Calculated properties

[DFT-PBEsol] CaAu₂Sn₂ [#11]: lowest optical phonon at the zone centre (negative if imaginary) = 21.19 cm⁻¹
[MS2] GaAl2As3 [C222]: calculated band gap = 1.74 eV
[DFT-r2SCAN] Y₂ScRh₃Ni₆ [#12]: density of states within about 0.4 eV of the Fermi level = 0.747 states/eV per atom, spin polarisation near the Fermi level = -42.47 %, highest zone-centre vibration of the computed cell = 267.2 cm⁻¹, largest spin moment on one atom = 0.610 μB, energy of mixing from ScRhNi2 and YRhNi2 in the P4/mmm structure = 6.390 meV/atom
[DFT-PBEsol] KRhTe2 [P-3m1]: bulk modulus = 46 GPa
[HISS] CdRhF₆ [#148]: calculated band gap = 3.54 eV
[DFT (LDA)] K2LiAlH6 [Fm-3m], at 1.5 GPa: volume = 10.5 Å³ per atom
[DFT-r2SCAN] MgTeO₄ [#82]: calculated band gap = 3.76 eV
[PET-OMAD-S (machine-learned potential)] hexagonal Ni₃Sn, -0.8% biaxial strain parallel to (0001): lowest optical phonon at the zone centre (negative if imaginary) = 103.8 cm⁻¹
[rVV10] CuAgAl2C2O2Cl8 [P1]: bulk modulus = 12 GPa
[vdW-DF3-opt1] WPtHg [P4/nmm], on the lattice of WPtAg: calculated band gap = 0.00 eV
[DSH] K₃TeF [#221]: calculated smallest direct gap = 4.350 eV
[DFT-r2SCAN] BaSrSc2Te6 [Cm] (remark: doubtful): hole mass (harmonic mean over directions) = 0.573 m_e